1. SiSn [P63/mmc]: LDA electronic DOS in a window of about ±0.2 eV centered on the Fermi energy 0.522 states/eV per atom, mean magnitude of the group velocity on the Fermi surface 10.53 10⁵ m/s, energy per atom referenced to the Pmm2 structure 271.0 meV per atom
2. Ti4Al3Ru [Im-3m]: r2SCAN electronic DOS in a window of about ±0.2 eV centered on the Fermi energy 0.607 states/eV per atom, spin polarisation in the vicinity of the Fermi level 33.38 %, largest single-site spin moment (m_max) 0.549 μ_B
3. V2RuCoSi2 [R-3m], -1.5% biaxial strain in the (0001) plane, other dimensions held: LAK electronic DOS in a window of about ±0.2 eV centered on the Fermi energy 0.816 states/eV per atom
4. hcp Cd [P63/mmc]: PBE electronic DOS in a window of about ±0.2 eV centered on the Fermi energy 0.270 states/eV per atom, mean magnitude of the group velocity on the Fermi surface 12.27 10⁵ m/s
5. GeHgSTe [P4/mmm]: WC electronic DOS in a window of about ±0.2 eV centered on the Fermi energy 0.254 states/eV per atom, mean magnitude of the group velocity on the Fermi surface 7.100 10⁵ m/s
6. Li2NaPb [Fm-3m]: WC electronic DOS in a window of about ±0.2 eV centered on the Fermi energy 0.435 states/eV per atom, mean magnitude of the group velocity on the Fermi surface 6.340 10⁵ m/s
7. Ca3Sr [Pm-3m]: r2SCAN (remark: doubtful) electronic DOS in a window of about ±0.2 eV centered on the Fermi energy 1.291 states/eV per atom, mean magnitude of the group velocity on the Fermi surface 3.867 10⁵ m/s
8. Hf3Co3GeSi2 [P-62m]: PBE electronic DOS in a window of about ±0.2 eV centered on the Fermi energy 0.632 states/eV per atom, spin polarisation in the vicinity of the Fermi level 4.47 %, largest single-site spin moment (m_max) 0.254 μ_B
9. HgPb [R-3m], on the lattice of HgIn: LDA electronic DOS in a window of about ±0.2 eV centered on the Fermi energy 0.362 states/eV per atom, mean magnitude of the group velocity on the Fermi surface 15.48 10⁵ m/s
10. TiNbAl6 [Cmmm], -1% uniaxial strain along [100]: PBE electronic DOS in a window of about ±0.2 eV centered on the Fermi energy 0.314 states/eV per atom, energy relative to the unstrained structure 1.392 meV per atom, uniaxial stress σ (positive in tension) -2.920 GPa
11. NiMn [P4/mmm], on the lattice of IrMn: PBE electronic DOS in a window of about ±0.2 eV centered on the Fermi energy 0.736 states/eV per atom, mean magnitude of the group velocity on the Fermi surface 4.100 10⁵ m/s, spin polarisation in the vicinity of the Fermi level -24.74 %, isotropic shear modulus μ (Hill approximation) 52.75 GPa, Young's modulus (Voigt–Reuss–Hill average) 136.9 GPa, elastic tensor component C11 235.2 GPa
12. VReTe4 [P-6m2], at 0.5 GPa: r2SCAN+rVV10 electronic DOS in a window of about ±0.2 eV centered on the Fermi energy 0.435 states/eV per atom, spin polarisation in the vicinity of the Fermi level 79.12 %, largest single-site spin moment (m_max) 1.482 μ_B